Computed values

Compound & Symmetry & System & Theory & Remark & Result \\
\hline
O_i in amorphous InGaZnO$_{4}$ with a low mass density of 5.53 g/cm³ & - & site hosting a peroxo group at defect charge 0, one O having Zn and In neighbors at 1.96 and 2.13 Å respectively, its partner three In at 2.18, 2.24 and 2.33 Å & r²SCAN & a learned potential made the glass; not checked against measurements, and a related check on crystals missed; one site in one model; includes a lasting rearrangement of the glass & (0/−2) thermodynamic transition level above the valence band edge 0.76 eV \\
quartz (silica) & P3$_{2}$21 & As$_\text{Si}$–P$_\text{Si}$ pair, charge +1, spin 1/2, about C1 symmetry, nucleus: O with 1 Si at 1.65 Å and 1 As at 1.78 Å, 1.78 Å from the atom with the most spin & r2SCAN on HSE06 geometries & this charge is never the stable one; in a test radical the isotropic part was over 25% off the all-electron value & isotropic hyperfine parameter a for ¹⁷O -73.6 MHz; electron–nuclear dipolar coupling constant T for ¹⁷O (A∥ = A$_{iso}$ + 2T) -43.0 MHz \\
freestanding HfO$_{2}$ membrane with (112) faces and 8 cation layers, derived from the tetragonal P42/nmc polymorph & - & indices for (a, b, c) = (3.6, 3.6, 5.2) Å, 3 H$_{2}$O(ads) per 36 Å² on each side & PBEsol on r2SCAN+rVV10 geometries & the same calculation in r2SCAN+rVV10 missed its lab check; it may have no barrier to the lower form; only metastable & surface energy σ (mean of both faces, relative to the crystal and free H2O at 0 K) -0.23 J/m^2; binding energy per adsorbed H$_{2}$O relative to the pristine film (negative for favorable binding) -1.462 eV \\
bare (0001) face of ruthenium & - & reaction [C2F3O2]* + HfCl4 → Cl* + [C2F3O2]HfCl3* at a full inhibitor layer of CF3COOH (bound by CF3COOH → C2O2F3* + ½ H2; 6.3 per nm²), lateral cell area 1.57 nm², under 10 Pa of gas & transition-state theory on optB88-vdW//r2SCAN+rVV10 & not checked against measurements; a higher saddle may lie on the way; from a constrained structure, not a true saddle; with estimated vibrations & Arrhenius activation energy at 250 °C, relative to the adsorbed state 2.16 eV; log10(k/s⁻¹) from the adsorbed state at 250 °C -8.8; log10 k$_{r}$ (reverse reaction, k$_{r}$ in s⁻¹) at 250 °C -8.6; log10 of the reactive sticking probability at 250 °C -22.1 \\